Computed values

At the DFT (r2SCAN) level, a Mg-on-Nb substitution in A15 Nb₃Te (1 of 24 replaced) shows a cell length a of 5.275 angstrom, a mean distance between the dopant and its 14 nearest neighbours of 3.075 angstrom and a ΔV/V (per-atom volumes) of 0.418 %.

At the DFT (PBEsol) level, MgTbNi [Cmcm] shows a cell length a of 3.549 angstrom, a lattice parameter b of 17.43 angstrom, a unit-cell edge length c of 3.945 angstrom, a calculated density of 6.585 g/cm³, a mean distance to the closest neighbouring atom of 2.670 angstrom and a shortest interatomic distance of 2.519 angstrom.

At the DFT (r2SCAN) level, Ag substituting for Pt (site 2 of 3) in Ti4CoPt3Si4 [Pm] (1 in 6) shows a cell length a of 6.302 angstrom, a lattice parameter b of 3.755 angstrom, a unit-cell edge length c of 7.280 angstrom, a mean distance between the dopant and its 4 nearest neighbours of 2.434 angstrom and a ΔV/V (per-atom volumes) of 0.671 %.

At the DFT (r2SCAN) level, Pd₄Ag₅ [No. 139] shows a cell length a of 8.507 angstrom, a unit-cell edge length c of 4.011 angstrom, a calculated density of 11.04 g/cm³, a mean distance to the closest neighbouring atom of 2.816 angstrom and a shortest interatomic distance of 2.811 angstrom.

According to DFT (r2SCAN), a P-on-C substitution in lanthanum platinum borocarbide (LaPt₂B₂C) [No. 139] (1 of 5 replaced) has a cell length a of 3.915 angstrom, a unit-cell edge length c of 10.93 angstrom, a mean distance between the dopant and its 2 nearest neighbours of 2.000 angstrom and a ΔV/V (per-atom volumes) of 3.317 %.

At the DFT (r2SCAN) level, a La-on-Ca substitution in CaPd₃Au₂ [No. 191] (1 of 6 replaced) shows a cell length a of 5.414 angstrom, a unit-cell edge length c of 4.502 angstrom, a mean distance between the dopant and its 18 nearest neighbours of 3.396 angstrom and a ΔV/V (per-atom volumes) of 0.520 %.

At the DFT (r2SCAN) level, a P-on-Se substitution (next to 6 La) in La₄YSe₅ [No. 139] (1 of 25 replaced) shows a cell length a of 4.274 angstrom, a unit-cell edge length c of 30.18 angstrom, a mean distance between the dopant and its 6 nearest neighbours of 2.932 angstrom and a ΔV/V (per-atom volumes) of -0.106 %.

At the DFT (r2SCAN) level, Co substituting for Au in NaAuO2 [Cmcm] (1 in 8) shows a cell length a of 3.542 angstrom, a lattice parameter b of 11.19 angstrom, a unit-cell edge length c of 5.829 angstrom, a mean distance between the dopant and its 4 nearest neighbours of 1.829 angstrom and a ΔV/V (per-atom volumes) of -1.500 %.

According to DFT (r2SCAN), a Co-on-Si substitution in D88 Zr₅Si₃ (1 of 12 replaced) has a cell length a of 7.975 angstrom, a unit-cell edge length c of 5.588 angstrom, a mean distance between the dopant and its 11 nearest neighbours of 2.901 angstrom and a ΔV/V (per-atom volumes) of -0.310 %.

At the DFT (r2SCAN) level, Pt substituting for Ca in CaTi2O4 [Cmcm] (1 in 6) shows a cell length a of 3.050 angstrom, a lattice parameter b of 9.732 angstrom, a unit-cell edge length c of 10.17 angstrom, a mean distance between the dopant and its 6 nearest neighbours of 2.450 angstrom and a ΔV/V (per-atom volumes) of 0.993 %.

According to DFT (PBEsol), Fe substituting for Al (site 2 of 5) in TiAl3 [I4/mmm] (4.17% Fe) has a cell length a of 3.845 angstrom, a unit-cell edge length c of 33.24 angstrom, a mean distance between the dopant and its 12 nearest neighbours of 2.740 angstrom and a ΔV/V (per-atom volumes) of -0.981 %.

According to DFT (r2SCAN), LaVNiP₂ [No. 119] has a cell length a of 3.851 angstrom and a unit-cell edge length c of 11.73 angstrom.

At the hybrid DFT (HSE06) level, BeCdSe2 [Pmn21] shows a cell length a of 3.920 angstrom, a lattice parameter b of 8.085 angstrom, a unit-cell edge length c of 5.613 angstrom, a calculated density of 5.215 g/cm³, a mean distance to the closest neighbouring atom of 2.324 angstrom and a shortest interatomic distance of 2.214 angstrom.

At the DFT (r2SCAN) level, zinc-blende indium(III) antimonide shows a cell length a of 6.558 angstrom, a calculated density of 5.571 g/cm³, a mean distance to the closest neighbouring atom of 2.840 angstrom and a mean nearest-neighbour (NN) distance of antimony for a coordination number of 4 of 2.840 angstrom. Measurements on it find a = 6.479 Å (zincblende) and a density of 5.775 g/cm³ (298 K).

According to DFT (r2SCAN), a Fe-on-Te substitution in paratellurite (tellurium dioxide) (1 of 16 replaced) has a cell length a of 4.820 angstrom, a unit-cell edge length c of 7.693 angstrom, a mean distance between the dopant and its 4 nearest neighbours of 1.804 angstrom and a ΔV/V (per-atom volumes) of -1.181 %.

According to DFT (r2SCAN), Sr₂Ni₄SnSb₃ [No. 115] has a cell length a of 4.462 angstrom and a unit-cell edge length c of 10.32 angstrom.